DFT results

| Formula | Symmetry | Method | Remark | Formation energy per atom [eV/atom] |
|---|---|---|---|---|
| V2TiSiC4 | P3m1, No. 156 | LAK | doubtful: it includes the strain energy of another functional's geometry | -0.08 |
| Ti6ReMoNi4 | I4/mmm, No. 139 | PBEsol | - | -0.36 |
| CaGaSi | Imma, No. 74 | PBEsol | - | -0.41 |
| ZnBiS2I | C2/m, No. 12 | PBEsol | - | -0.53 |
| Ba3Au2Hg2As4 | P-3m1, No. 164 | HSE06 | - | -0.82 |
| Hf3ZrN4 | P4/mmm | optB88-vdW | - | -1.97 |
| In5Zn | Cmmm, No. 65 | r²SCAN+SOC | doubtful: it includes the strain energy of another functional's geometry | 0.07 |
| Cd2Si2PSb3 | C2, No. 5 | HSE06 | - | -0.05 |